Relaxed structures from a DFT study of a Ge dangling bond (backed by two Si and one Ge) near the interface of SiO2 on relaxed Si0.5Ge0.5(001)

They can include metastable forms and reference structures, such as a clean host or a free molecule. Learned potentials proposed many of the starting structures, and made any amorphous part.

A reaction's end (Ge47H6NO72Si89, net moment 1 μB), relaxed in HSE06:
215
Lattice="11.1006 0 0 0 11.1006 0 0.0499 0.6202 30.3851" pbc="T T T"
O 10.425 5.559 0.145
O 10.946 0.357 0.346
O 5.376 9.183 0.418
Ge 6.644 1.159 0.53
Ge 1.684 7.32 0.497
O 3.542 10.954 0.464
Si 4.702 4.794 0.725
Si 0.96 1.466 0.793
Si 6.622 6.301 0.762
Si 9.928 10.266 0.82
Si 9.524 4.456 0.922
Si 5.854 8.305 1.719
Si 2.709 0.327 1.825
Ge 5.63 2.931 1.923
Si 2.855 5.745 1.894
Ge 0.108 8.565 1.94
Si 8.232 0.16 2.052
Ge 10.987 3.04 2.107
Si 8.197 5.649 2.342
Ge 4.233 7.193 3.235
Ge 4.122 1.597 3.295
Si 1.461 4.385 3.314
Si 6.98 9.743 3.305
Si 1.533 9.905 3.305
Ge 9.731 7.182 3.362
Ge 9.598 1.577 3.455
Si 6.933 4.166 3.557
Ge 5.53 11.183 4.64
Ge 0.036 0.131 4.695
Si 2.786 3 4.714
Ge 0.035 5.719 4.72
Ge 5.509 5.684 4.736
Si 2.859 8.543 4.7
Si 8.369 8.531 4.772
Si 8.327 2.922 4.926
Ge 1.428 1.571 6.095
Si 4.112 4.343 6.141
Ge 1.463 7.132 6.091
Ge 6.991 7.083 6.107
Si 4.16 9.889 6.117
Si 9.726 9.894 6.132
Ge 6.93 1.459 6.152
Si 9.733 4.353 6.154
Ge 0.033 2.975 7.516
Ge 5.546 2.958 7.499
Si 2.764 5.7 7.512
Si 8.347 5.693 7.514
Ge 0.039 8.53 7.507
Ge 5.581 8.529 7.489
Si 2.79 11.25 7.486
Si 8.345 11.212 7.527
Ge 4.134 1.555 8.901
Ge 9.701 1.55 8.893
Si 1.425 4.337 8.904
Si 6.987 4.317 8.881
Ge 4.149 7.113 8.871
Ge 9.698 7.113 8.895
Si 1.445 9.897 8.895
Si 6.982 9.873 8.904
Si 2.788 2.983 10.275
Si 8.347 2.967 10.272
Ge 5.564 5.689 10.251
Ge 11.097 5.675 10.281
Si 2.801 8.526 10.269
Si 8.322 8.52 10.276
Ge 0.029 11.248 10.292
Ge 5.579 11.254 10.288
Si 4.145 4.345 11.641
Ge 1.43 7.092 11.641
Si 9.68 9.88 11.636
Ge 1.446 1.59 11.688
Ge 6.994 1.585 11.698
Si 9.689 4.31 11.674
Ge 6.96 7.104 11.665
Si 4.169 9.88 11.654
Si 2.781 5.669 13.034
Si 8.309 5.666 13.024
Ge 11.058 8.477 12.984
Si 2.828 11.251 13.025
Ge 0.031 3.008 13.095
Ge 5.564 3.057 13.065
Ge 5.537 8.51 13.075
Si 8.378 11.256 13.053
Si 1.381 9.87 14.263
Ge 4.24 1.553 14.429
Ge 9.7 6.997 14.411
Si 7.033 9.854 14.391
Ge 9.722 1.582 14.477
Si 1.462 4.356 14.497
Si 6.927 4.447 14.498
Ge 4.075 7.086 14.458
Si 2.617 8.512 15.71
Si 8.3 3.027 15.782
Si 8.392 8.483 15.75
Ge 0.102 11.219 15.77
Ge 5.709 11.225 15.809
Ge 0.06 5.727 15.944
Ge 5.542 5.862 15.955
Si 2.676 3.015 16.082
Si 10.199 9.409 16.942
Ge 3.749 10.232 16.858
Si 2.031 0.828 16.984
Si 7.136 1.542 17.143
H 1.687 3.594 17.092
Si 0.831 7.748 17.078
Ge 9.776 4.163 17.316
Si 4.291 4.298 17.277
Si 6.962 7.357 17.254
N 10.767 2.714 17.913
O 8.34 0.88 18.083
O 7.655 6.275 18.237
H 10.11 2.04 18.282
O 6.358 8.489 18.292
H 3.95 9.828 18.312
Si 5.534 2.638 18.405
O 3.432 5.094 18.478
O 9.775 9.812 18.491
O 1.88 0.742 18.651
H 0.281 2.964 18.676
O 1.062 7.645 18.725
O 4.368 1.558 18.817
Si 8.793 5.489 19.063
Si 8.887 10.951 19.207
O 0.941 5.179 19.493
Si 2.943 1.544 19.569
Si 2.431 4.59 19.646
O 9.869 6.58 19.613
O 2.292 3.006 19.669
O 6.21 3.109 19.8
Si 0.366 6.664 19.808
Si 6.518 9.078 19.79
O 7.574 10.294 19.877
O 9.831 0.638 20.288
O 5.077 9.606 20.331
O 8.095 4.808 20.367
O 7.02 7.942 20.846
Si 6.679 4.206 20.867
O 5.533 5.338 20.955
O 3.211 1.009 21.053
O 2.95 5.009 21.107
O 3.896 7.409 21.134
O 0.703 7.097 21.322
Si 4.18 5.895 21.617
Si 4.308 8.904 21.581
Si 10.426 11.399 21.768
O 3.012 9.728 22.049
O 9.976 9.876 22.006
O 0.929 11.45 22.003
Si 2.521 11.266 22.231
O 6.856 3.451 22.272
Si 6.827 7.959 22.457
O 5.424 8.733 22.765
O 9.748 1.266 22.856
Si 0.536 6.866 22.907
O 6.832 6.459 23.033
O 4.189 5.799 23.228
O 8.012 8.703 23.203
O 11.009 5.427 23.275
Si 9.55 9.087 23.334
O 10.591 7.903 23.534
O 3.046 0.656 23.678
O 1.944 7.052 23.663
Si 6.52 3.038 23.791
O 5.128 2.243 23.91
Si 9.241 1.954 24.222
O 9.763 3.452 24.214
O 7.634 1.985 24.286
Si 3.188 6.333 24.383
Si 10.081 4.977 24.519
Si 7.131 5.91 24.529
O 9.588 9.978 24.642
Si 4.013 1.418 24.733
O 6.525 4.411 24.667
O 8.73 5.844 24.678
O 2.731 5.073 25.264
O 3.928 7.408 25.324
O 3.113 2.497 25.512
O 9.781 1.233 25.564
O 6.505 6.965 25.595
O 4.675 11.528 25.844
O 10.868 5.11 25.914
Si 10.139 10.795 25.876
O 0.642 10.614 26.016
Si 3.153 3.904 26.278
Si 5.183 7.577 26.33
O 5.256 9.136 26.764
O 4.587 4.189 26.957
Si 4.491 10.527 27.117
O 9.458 10.224 27.228
O 2.901 10.284 27.306
Si 1.427 10.894 27.407
O 2.134 3.849 27.501
Si 10.599 5.028 27.494
O 1.352 1.373 27.669
O 4.972 6.697 27.669
O 9.098 5.537 27.839
O 10.79 3.502 28.042
Si 5.15 5.15 28.121
O 0.562 6.024 28.211
Si 1.16 2.844 28.272
O 6.693 4.701 28.282
O 5.003 11.136 28.546
Si 10.151 9.685 28.585
O 0.61 10.157 28.592
O 10.208 8.091 28.742
Si 7.968 5.386 28.981
Si 0.158 7.036 29.409
O 4.401 4.994 29.546
H 7.414 2.295 29.676
O 7.441 6.781 29.659
O 1.56 2.813 29.827
O 9.327 10.306 29.82
O 8.58 4.433 30.157
Si 5.05 11.255 30.186
H 2.766 8.935 30.355

A reaction's end (Ge47H6NO72Si89, net moment 1 μB), relaxed in r2SCAN:
215
Lattice="11.1006 0 0 0 11.1006 0 0.0499 0.6202 30.3851" pbc="T T T"
O 10.441 5.529 0.118
O 10.956 0.366 0.322
O 5.368 9.185 0.413
O 3.528 10.963 0.448
Ge 6.641 1.162 0.537
Ge 1.684 7.323 0.495
Si 4.696 4.783 0.711
Si 6.616 6.3 0.744
Si 0.962 1.475 0.809
Si 9.928 10.28 0.809
Si 9.523 4.445 0.911
Si 5.852 8.302 1.716
Si 2.709 0.323 1.83
Ge 5.625 2.932 1.927
Si 2.852 5.738 1.887
Ge 0.102 8.57 1.932
Si 8.234 0.161 2.055
Ge 10.974 3.036 2.117
Si 8.197 5.649 2.326
Ge 4.237 7.18 3.237
Ge 4.125 1.587 3.299
Si 1.459 4.38 3.316
Si 6.981 9.738 3.307
Si 1.535 9.895 3.305
Ge 9.733 7.174 3.358
Ge 9.599 1.567 3.469
Si 6.939 4.165 3.555
Ge 5.534 11.175 4.649
Ge 0.042 0.121 4.705
Si 2.788 2.99 4.715
Ge 0.037 5.715 4.727
Ge 5.514 5.673 4.744
Si 2.86 8.53 4.702
Si 8.371 8.521 4.773
Si 8.326 2.916 4.931
Ge 1.436 1.561 6.104
Si 4.114 4.33 6.148
Ge 1.467 7.125 6.101
Ge 6.996 7.074 6.115
Si 4.162 9.876 6.123
Si 9.73 9.88 6.139
Ge 6.934 1.453 6.161
Si 9.734 4.344 6.162
Ge 5.55 2.948 7.51
Ge 0.04 2.969 7.52
Si 2.769 5.689 7.513
Si 8.349 5.681 7.523
Ge 0.043 8.52 7.518
Ge 5.585 8.521 7.496
Si 2.794 11.235 7.494
Si 8.351 11.203 7.526
Ge 4.137 1.541 8.911
Ge 9.709 1.539 8.893
Si 1.438 4.327 8.911
Si 6.995 4.303 8.896
Ge 4.154 7.099 8.879
Ge 9.703 7.097 8.906
Si 1.455 9.879 8.911
Si 6.993 9.864 8.907
Si 2.795 2.978 10.278
Si 8.364 2.953 10.27
Ge 5.564 5.67 10.261
Ge 11.108 5.66 10.288
Si 2.811 8.505 10.281
Si 8.331 8.51 10.277
Ge 0.038 11.235 10.296
Ge 5.594 11.238 10.286
Si 9.691 9.865 11.641
Ge 1.463 1.574 11.688
Ge 7.02 1.568 11.689
Si 4.145 4.327 11.661
Si 9.698 4.296 11.679
Ge 1.447 7.062 11.664
Ge 6.974 7.088 11.663
Si 4.18 9.867 11.652
Ge 5.61 3.049 13.041
Si 8.324 5.654 13.016
Ge 11.079 8.472 12.985
Si 2.856 11.248 13.009
Si 8.374 11.224 13.046
Ge 0.046 2.995 13.099
Si 2.78 5.628 13.073
Ge 5.552 8.5 13.068
Si 1.413 9.867 14.254
Ge 4.273 1.57 14.409
Ge 9.709 6.988 14.413
Si 7.041 9.831 14.407
Ge 9.723 1.56 14.462
Si 6.934 4.457 14.497
Ge 4.082 7.078 14.451
Si 1.478 4.285 14.56
Si 2.637 8.507 15.714
Si 8.277 3.003 15.761
Si 8.394 8.457 15.769
Ge 0.112 11.189 15.764
Ge 5.733 11.227 15.799
Si 2.861 2.862 15.896
Ge 0.102 5.742 15.95
Ge 5.528 5.844 15.953
Ge 3.788 10.218 16.862
Si 2.075 0.812 16.951
Si 10.198 9.393 16.954
Si 0.854 7.759 17.093
Si 7.129 1.54 17.153
Si 4.254 4.266 17.236
Ge 9.666 4.291 17.257
Si 6.928 7.357 17.264
H 10.881 2.058 17.486
O 8.389 0.945 18.094
N 10.684 2.804 18.157
O 7.585 6.288 18.306
O 6.341 8.511 18.299
H 3.94 9.859 18.333
Si 5.52 2.648 18.406
O 3.324 5.082 18.384
O 9.782 9.822 18.507
O 1.85 0.747 18.627
H 0.467 3.077 18.587
O 1.082 7.655 18.747
O 4.349 1.581 18.86
H 10.119 2.38 18.891
Si 8.756 5.538 19.102
Si 8.891 10.973 19.201
O 0.891 5.183 19.508
Si 2.9 1.558 19.56
O 2.196 3.015 19.589
Si 2.395 4.603 19.614
O 9.85 6.626 19.616
O 6.221 3.131 19.793
Si 0.353 6.69 19.818
Si 6.515 9.106 19.795
O 7.563 10.335 19.864
O 9.841 0.678 20.281
O 5.075 9.632 20.349
O 8.117 4.808 20.407
Si 6.672 4.223 20.877
O 5.542 5.377 20.926
O 7.032 7.977 20.859
O 3.128 1.059 21.063
O 2.97 4.987 21.059
O 3.864 7.418 21.105
O 0.706 7.111 21.329
Si 4.175 5.906 21.591
Si 4.285 8.908 21.575
Si 10.388 11.398 21.779
O 2.987 9.741 22.028
O 9.9 9.876 21.969
O 0.885 11.427 22.046
Si 2.487 11.273 22.243
O 6.819 3.469 22.284
Si 6.811 7.965 22.471
O 5.388 8.711 22.77
O 9.692 1.269 22.851
Si 0.53 6.88 22.917
O 6.832 6.455 23.028
O 4.175 5.799 23.201
O 11.01 5.435 23.275
O 7.977 8.717 23.252
Si 9.522 9.101 23.33
O 10.571 7.919 23.52
O 3.034 0.652 23.684
O 1.941 7.072 23.664
Si 6.489 3.057 23.81
O 5.081 2.287 23.922
Si 9.199 1.965 24.224
O 9.702 3.472 24.171
O 7.589 1.982 24.296
Si 3.186 6.336 24.375
Si 10.072 4.979 24.516
Si 7.137 5.928 24.538
O 9.617 10.028 24.609
Si 3.987 1.429 24.747
O 6.527 4.429 24.687
O 8.74 5.877 24.683
O 2.72 5.071 25.245
O 3.935 7.409 25.31
O 3.062 2.489 25.526
O 9.766 1.265 25.566
O 6.513 6.989 25.595
O 4.675 11.542 25.844
O 10.874 5.065 25.905
Si 10.147 10.826 25.871
O 0.652 10.668 26.012
Si 3.135 3.908 26.278
Si 5.18 7.584 26.333
O 5.252 9.145 26.763
O 4.586 4.185 26.926
Si 4.491 10.539 27.122
O 9.462 10.222 27.207
O 2.899 10.293 27.303
Si 1.43 10.917 27.418
O 2.133 3.877 27.515
Si 10.603 5.032 27.493
O 1.367 1.393 27.705
O 4.959 6.692 27.662
O 9.097 5.543 27.815
O 10.794 3.516 28.074
Si 5.148 5.138 28.105
O 6.696 4.7 28.248
O 0.565 6.053 28.176
Si 1.171 2.868 28.305
O 5.008 11.15 28.545
Si 10.143 9.69 28.58
O 0.606 10.158 28.583
O 10.192 8.095 28.752
Si 7.967 5.386 28.962
Si 0.163 7.043 29.402
O 4.4 4.965 29.528
O 7.437 6.784 29.634
H 7.408 2.29 29.679
O 9.317 10.331 29.804
O 1.581 2.847 29.857
O 8.577 4.429 30.137
Si 5.048 11.265 30.191
H 2.763 8.941 30.351

A reaction's end (Ge47H6NO72Si89, net moment 1 μB), relaxed in r2SCAN:
215
Lattice="11.1006 0 0 0 11.1006 0 0.0499 0.6202 30.3851" pbc="T T T"
O 10.467 5.505 0.101
O 10.966 0.369 0.331
O 5.372 9.19 0.417
Ge 6.652 1.161 0.537
Ge 1.691 7.318 0.477
O 3.535 10.97 0.453
Si 4.706 4.777 0.717
Si 6.623 6.301 0.739
Si 0.966 1.478 0.832
Si 9.936 10.282 0.813
Si 9.534 4.442 0.901
Si 5.861 8.303 1.713
Si 2.72 0.326 1.838
Ge 5.643 2.932 1.931
Si 2.86 5.74 1.882
Ge 0.117 8.568 1.922
Si 8.244 0.164 2.058
Ge 10.974 3.039 2.13
Si 8.212 5.653 2.317
Ge 4.247 7.181 3.232
Ge 4.142 1.589 3.301
Si 1.47 4.383 3.315
Si 6.993 9.738 3.306
Si 1.546 9.893 3.303
Ge 9.749 7.176 3.35
Ge 9.606 1.567 3.476
Si 6.959 4.169 3.552
Ge 0.056 0.122 4.702
Si 2.804 2.994 4.714
Ge 0.052 5.721 4.723
Ge 5.531 5.678 4.738
Si 2.875 8.531 4.701
Ge 5.55 11.179 4.65
Si 8.389 8.522 4.768
Si 8.34 2.921 4.936
Ge 1.453 1.562 6.098
Si 4.137 4.334 6.145
Ge 1.483 7.127 6.099
Ge 7.016 7.074 6.109
Si 4.181 9.877 6.12
Si 9.749 9.881 6.136
Ge 6.949 1.456 6.163
Si 9.756 4.348 6.159
Ge 5.567 2.949 7.513
Ge 0.062 2.971 7.517
Si 2.792 5.696 7.516
Si 8.37 5.684 7.524
Ge 0.063 8.523 7.518
Ge 5.607 8.519 7.491
Si 2.814 11.24 7.495
Si 8.371 11.207 7.529
Ge 4.158 1.543 8.912
Ge 9.736 1.544 8.89
Si 1.455 4.33 8.909
Si 7.013 4.306 8.897
Ge 4.181 7.104 8.879
Ge 9.73 7.098 8.904
Si 1.472 9.885 8.912
Si 7.011 9.861 8.904
Si 2.817 2.977 10.285
Si 8.388 2.95 10.278
Ge 0.036 5.667 10.294
Ge 5.589 5.681 10.268
Si 2.836 8.508 10.286
Si 8.353 8.506 10.278
Ge 0.059 11.248 10.302
Ge 5.609 11.238 10.29
Si 9.714 9.865 11.634
Ge 1.478 1.589 11.704
Ge 7.036 1.56 11.69
Si 4.176 4.332 11.662
Si 9.732 4.298 11.682
Ge 1.478 7.067 11.671
Ge 6.995 7.096 11.676
Si 4.204 9.869 11.668
Ge 5.626 3.034 13.042
Si 8.357 5.661 13.028
Ge 11.108 8.481 12.981
Si 2.878 11.259 13.034
Ge 0.062 3.001 13.121
Si 2.819 5.641 13.094
Ge 5.572 8.496 13.091
Si 8.396 11.214 13.057
Si 1.428 9.874 14.269
Ge 4.286 1.582 14.428
Ge 9.749 7.009 14.402
Si 7.055 9.824 14.433
Ge 9.733 1.554 14.457
Si 6.977 4.42 14.482
Ge 4.135 7.071 14.497
Si 1.485 4.325 14.573
Si 2.666 8.515 15.731
Si 8.347 3.005 15.777
Si 8.411 8.43 15.784
Ge 0.111 11.213 15.767
Ge 5.739 11.237 15.816
Si 2.852 2.872 15.905
Ge 0.086 5.753 15.972
Ge 5.614 5.81 15.967
Si 10.211 9.405 16.934
Ge 3.773 10.256 16.872
Si 2.031 0.85 16.975
Si 0.862 7.787 17.093
Si 7.163 1.551 17.161
Si 4.312 4.238 17.222
Ge 9.83 4.153 17.255
Si 7.097 7.193 17.334
O 8.396 0.909 18.074
O 7.847 6.096 18.239
H 3.968 9.874 18.332
Si 5.531 2.621 18.421
O 3.48 5.077 18.416
O 6.443 8.323 18.356
O 9.819 9.817 18.493
O 1.837 0.756 18.642
O 1.055 7.793 18.756
O 4.342 1.576 18.882
Si 8.957 5.291 19.221
Si 8.911 10.956 19.182
O 1.034 5.32 19.375
Si 2.877 1.591 19.561
O 2.197 3.051 19.551
Si 2.455 4.624 19.578
O 9.916 6.554 19.66
O 6.176 3.173 19.806
Si 0.402 6.748 19.805
Si 6.57 9.026 19.806
O 7.582 10.285 19.821
H 10.998 3.47 19.947
O 9.824 0.643 20.297
O 5.109 9.551 20.315
N 10.134 3.797 20.364
H 9.531 2.987 20.47
O 7.957 4.956 20.48
Si 6.577 4.28 20.898
O 7.087 7.963 20.928
O 5.443 5.417 20.96
O 3.071 1.121 21.082
O 2.912 4.971 21.084
O 3.769 7.429 21.138
H 10.341 4.134 21.303
O 0.749 7.113 21.343
Si 4.082 5.922 21.627
Si 4.281 8.904 21.556
Si 10.361 11.354 21.786
O 3.012 9.783 21.997
O 9.844 9.844 21.989
O 0.856 11.377 22.066
Si 2.465 11.288 22.242
O 6.724 3.488 22.294
Si 6.794 7.955 22.519
O 9.668 1.247 22.847
O 5.363 8.699 22.769
Si 0.504 6.873 22.917
O 6.791 6.446 23.078
O 10.976 5.413 23.249
O 4.108 5.812 23.236
O 7.93 8.713 23.348
Si 9.483 9.08 23.357
O 10.51 7.874 23.513
O 2.99 0.657 23.698
O 1.875 7.072 23.737
Si 6.443 3.057 23.818
O 5.04 2.287 23.955
O 9.668 3.461 24.13
Si 9.162 1.951 24.209
O 7.554 1.974 24.272
Si 3.139 6.343 24.42
Si 10.045 4.961 24.506
Si 7.111 5.91 24.575
O 9.654 10.012 24.625
O 6.508 4.41 24.724
O 8.718 5.857 24.708
Si 3.946 1.42 24.764
O 2.693 5.069 25.288
O 3.905 7.41 25.351
O 9.727 1.267 25.562
O 3.028 2.477 25.563
O 6.491 6.965 25.644
O 10.86 5.02 25.89
Si 10.142 10.838 25.881
O 4.641 11.525 25.851
O 0.648 10.712 26.041
Si 3.124 3.9 26.304
Si 5.157 7.574 26.366
O 5.239 9.135 26.795
O 4.583 4.172 26.938
Si 4.476 10.532 27.137
O 9.456 10.23 27.217
O 2.887 10.287 27.341
Si 10.599 5.025 27.481
Si 1.424 10.927 27.451
O 2.14 3.884 27.557
O 4.931 6.682 27.698
O 1.375 1.396 27.769
O 9.094 5.537 27.809
O 10.798 3.523 28.095
Si 5.14 5.125 28.117
O 0.555 6.071 28.139
Si 1.173 2.879 28.342
O 6.692 4.698 28.254
Si 10.131 9.691 28.588
O 0.595 10.152 28.602
O 5.008 11.158 28.55
O 10.175 8.096 28.766
Si 7.967 5.384 28.958
Si 0.163 7.041 29.383
O 4.403 4.936 29.545
O 7.444 6.785 29.631
H 7.42 2.29 29.68
O 9.31 10.336 29.814
O 1.58 2.876 29.895
O 8.578 4.43 30.136
Si 5.053 11.269 30.192
H 2.772 8.937 30.34

A reaction's end (Ge47H6NO72Si89, net moment 1 μB), relaxed in r2SCAN:
215
Lattice="11.1006 0 0 0 11.1006 0 0.0499 0.6202 30.3851" pbc="T T T"
O 10.472 5.521 0.135
O 10.966 0.378 0.329
O 5.378 9.195 0.42
Ge 6.653 1.169 0.534
Ge 1.699 7.331 0.492
O 3.541 10.974 0.451
Si 4.707 4.789 0.712
Si 6.625 6.309 0.744
Si 0.973 1.486 0.814
Si 9.94 10.29 0.814
Si 9.534 4.449 0.914
Si 5.862 8.31 1.718
Si 2.721 0.334 1.83
Ge 5.639 2.94 1.926
Si 2.863 5.747 1.887
Ge 0.117 8.579 1.929
Si 8.244 0.172 2.056
Ge 10.982 3.042 2.124
Si 8.208 5.66 2.325
Ge 4.245 7.191 3.236
Ge 4.137 1.599 3.298
Si 1.466 4.391 3.315
Si 6.99 9.75 3.307
Si 1.544 9.906 3.305
Ge 9.743 7.188 3.353
Ge 9.606 1.576 3.471
Si 6.948 4.178 3.554
Ge 5.543 11.19 4.649
Ge 0.049 0.131 4.703
Si 2.798 3.002 4.714
Ge 0.045 5.729 4.722
Ge 5.522 5.687 4.742
Si 2.869 8.542 4.702
Si 8.382 8.533 4.771
Si 8.335 2.929 4.93
Ge 1.443 1.573 6.097
Si 4.125 4.345 6.146
Ge 1.473 7.137 6.098
Ge 7.004 7.087 6.109
Si 4.171 9.89 6.12
Si 9.739 9.893 6.138
Ge 6.941 1.47 6.16
Si 9.746 4.358 6.157
Ge 0.05 2.98 7.516
Ge 5.558 2.962 7.512
Si 2.776 5.706 7.517
Si 8.356 5.695 7.519
Ge 0.051 8.532 7.518
Ge 5.593 8.531 7.492
Si 2.801 11.25 7.494
Si 8.358 11.219 7.529
Ge 4.146 1.554 8.906
Ge 9.72 1.556 8.891
Si 1.438 4.339 8.909
Si 6.996 4.325 8.897
Ge 4.162 7.118 8.879
Ge 9.711 7.11 8.899
Si 1.457 9.897 8.911
Si 6.994 9.877 8.904
Si 2.806 2.987 10.28
Si 8.367 2.966 10.274
Ge 5.569 5.7 10.271
Ge 11.11 5.675 10.287
Si 2.815 8.52 10.288
Si 8.334 8.519 10.274
Ge 5.589 11.25 10.292
Ge 0.042 11.257 10.301
Si 9.692 9.875 11.632
Ge 1.47 1.594 11.695
Ge 7.011 1.585 11.685
Si 4.158 4.345 11.662
Si 9.705 4.313 11.683
Ge 1.445 7.075 11.661
Ge 6.968 7.127 11.68
Si 4.182 9.882 11.672
Si 8.321 5.683 13.024
Ge 11.079 8.484 12.98
Si 8.369 11.234 13.04
Si 2.858 11.265 13.041
Ge 0.055 3.012 13.099
Ge 5.596 3.043 13.052
Si 2.787 5.652 13.079
Ge 5.547 8.526 13.115
Si 1.408 9.864 14.267
Ge 9.737 1.549 14.42
Ge 4.266 1.586 14.442
Ge 9.708 7.022 14.405
Si 6.934 4.456 14.485
Ge 4.081 7.086 14.488
Si 7.032 9.886 14.452
Si 1.466 4.328 14.562
Si 8.368 3.041 15.695
Si 2.638 8.527 15.749
Ge 0.085 11.193 15.744
Si 8.381 8.474 15.778
Si 2.812 2.86 15.894
Ge 0.076 5.773 15.938
Ge 5.709 11.289 15.88
Ge 5.527 5.824 15.978
Ge 3.707 10.299 16.891
Si 1.943 0.891 16.988
Si 10.189 9.407 16.958
Si 0.833 7.762 17.099
Si 4.234 4.222 17.243
Ge 9.811 4.192 17.248
Si 7.235 1.754 17.268
Si 6.94 7.34 17.281
N 10.946 2.814 17.801
H 10.37 1.993 17.951
H 7.383 3.191 18.016
O 8.423 0.939 18.088
O 7.63 6.25 18.258
O 6.349 8.479 18.324
H 3.891 9.868 18.341
O 3.324 5.02 18.405
Si 5.426 2.578 18.48
O 9.792 9.83 18.511
O 1.75 0.744 18.654
H 0.257 3.026 18.701
O 4.247 1.483 18.796
O 1.002 7.619 18.751
Si 8.757 5.407 19.04
Si 8.91 10.986 19.217
O 0.895 5.144 19.509
Si 2.84 1.5 19.585
Si 2.388 4.559 19.645
O 2.235 2.978 19.709
O 9.809 6.492 19.668
Si 0.31 6.625 19.826
Si 6.526 9.106 19.81
O 7.564 10.343 19.847
O 5.915 3.017 19.971
O 9.847 0.653 20.316
O 8.026 4.633 20.275
O 5.086 9.631 20.37
Si 6.602 4.154 20.88
O 5.552 5.384 20.94
O 7.057 7.989 20.879
O 3.129 0.958 21.061
O 2.96 5.008 21.075
O 3.88 7.418 21.098
O 0.68 7.077 21.328
Si 4.179 5.909 21.592
Si 4.297 8.898 21.592
Si 10.385 11.373 21.806
O 9.902 9.848 21.994
O 2.988 9.694 22.081
O 0.881 11.395 22.093
O 6.837 3.478 22.317
Si 2.481 11.226 22.271
Si 6.823 7.957 22.487
O 5.397 8.694 22.788
O 9.683 1.236 22.885
Si 0.519 6.846 22.915
O 6.85 6.444 23.037
O 4.188 5.809 23.206
O 11.003 5.4 23.28
O 7.976 8.708 23.291
Si 9.527 9.073 23.351
O 10.561 7.877 23.534
O 3.037 0.636 23.7
O 1.931 7.042 23.664
Si 6.487 3.054 23.831
O 5.076 2.285 23.936
Si 9.19 1.944 24.248
O 9.707 3.446 24.209
O 7.581 1.975 24.327
Si 3.187 6.327 24.373
Si 10.071 4.959 24.528
Si 7.136 5.916 24.547
O 9.646 9.993 24.635
O 6.516 4.424 24.712
O 8.738 5.852 24.709
Si 3.988 1.417 24.755
O 2.742 5.055 25.246
O 3.922 7.407 25.317
O 3.061 2.468 25.549
O 9.749 1.242 25.594
O 6.507 6.982 25.602
O 10.885 5.064 25.912
Si 10.152 10.809 25.888
O 4.682 11.531 25.852
O 0.659 10.671 26.039
Si 3.143 3.895 26.283
Si 5.173 7.576 26.332
O 5.247 9.133 26.778
O 4.592 4.161 26.945
Si 4.496 10.533 27.13
O 9.467 10.202 27.224
O 2.906 10.299 27.334
Si 1.435 10.919 27.443
O 2.135 3.879 27.518
Si 10.612 5.037 27.497
O 1.368 1.392 27.742
O 4.953 6.68 27.663
O 9.108 5.553 27.824
O 10.8 3.525 28.092
Si 5.152 5.131 28.107
O 0.574 6.061 28.18
Si 1.176 2.876 28.316
O 6.703 4.703 28.258
O 5.025 11.151 28.549
Si 10.148 9.686 28.597
O 0.611 10.152 28.607
O 10.191 8.092 28.787
Si 7.974 5.393 28.964
Si 0.175 7.042 29.41
O 4.408 4.963 29.536
O 7.445 6.793 29.637
H 7.423 2.302 29.68
O 9.321 10.337 29.817
O 1.59 2.869 29.87
O 8.583 4.441 30.145
Si 5.059 11.272 30.189
H 2.779 8.95 30.356
